Simulation summary

Within SevenNet-0 (machine-learned potential), monoclinic NiNb2As in P21/m, monoclinic is found to have a V/N of 15.5 Å³ per atom.